DFT results

Q: What does r2SCAN give for an O atom (bonded to 3 Ga; 2.44 Å from the defect) at an O vacancy with one H 2.6 Å away (charge -1; as H on metal; the missing O was bonded to 4 Ga; the metals nearest to the vacant site are Ga at 1.5 Å, Ga at 1.8 Å, Ga at 2.3 Å, Ga at 2.3 Å and Ga at 3.3 Å) in a-Ga₂O₃ (remark: such values missed their lab check; a learned potential made the glass; metals trap two of the electrons)?
A: The C_Q (e²qQ/h) of ¹⁷O is 7.45 MHz and the quadrupole asymmetry parameter η is 0.12.